Simulation summary

r2SCAN+rVV10 run on rhombohedral LiBiGe3Te5 [#160] finished: CBM effective mass = 0.39 m0
r2SCAN+rVV10 run on monoclinic C7H7ClCuN [#14] finished: CBM effective mass = 9.80 m0
r2SCAN run on orthorhombic MgScRhO4 [#74] finished: CBM effective mass = 0.70 m0
r2SCAN run on trigonal BaSnPoO6 [#149] finished: CBM effective mass = 0.63 m0
r2SCAN run on hexagonal Rb6Si10O23 [#189] finished: CBM effective mass = 0.50 m0
r2SCAN+rVV10 run on triclinic C16H19NO [#2] finished: CBM effective mass = 9.10 m0
r2SCAN run on triclinic CsNaHg2F8 [#2] finished: CBM effective mass = 14.00 m0
r2SCAN run on tetragonal LiAgPdCl6 [#102] finished: CBM effective mass = 0.84 m0